| Crystal | Space group | Case | Method | Remark | Result | expt. |
|---|---|---|---|---|---|---|
| TiO2(B) | C2/m | -1.2% biaxial strain in the (010) plane | optB88-vdW | - | hole mass (harmonic mean over directions) 3.402 m_e; energy relative to the unstrained cell 3.531 meV/atom; mean in-plane stress, positive in tension -4.000 GPa | unstrained TiO2 (anatase, I41/amd): hole mass = 0.8 m_e (298 K) |
| In2BAlN4 | I-4, #82 | (001) in-plane biaxial strain of +2% | PBEsol | doubtful | hole mass (harmonic mean over directions) 0.405 m_e | - |
| Mo2SSe2Te | P21/m, #11 | (001) in-plane biaxial strain of +1.2% | PBE+D3(BJ) | - | hole mass (harmonic mean over directions) 0.996 m_e; energy relative to the unstrained cell 3.434 meV/atom; mean in-plane stress, positive in tension 2.281 GPa | - |
| Pb2OF5 | C2/m, #12 | - | LAK | - | hole mass (harmonic mean over directions) 1.397 m_e | - |
| Pb4SSeTe2 | Pmm2 | +1.6% biaxial strain in the (001) plane, other dimensions held | PBEsol | - | hole mass (harmonic mean over directions) 0.111 m_e | - |
| SnSi4C5 | P3m1 | +1% uniaxial strain along [1-100] | PBEsol | - | hole mass (harmonic mean over directions) 0.607 m_e; energy relative to the unstrained cell 1.269 meV/atom; uniaxial stress, positive in tension 3.739 GPa | - |
| Ba2BiTaO6 | Pmm2, #25 | - | r2SCAN | doubtful | hole mass (harmonic mean over directions) 1.084 m_e | - |
| ferroelectric orthorhombic zirconia | - | - | PBEsol | - | hole mass (harmonic mean over directions) 1.892 m_e | - |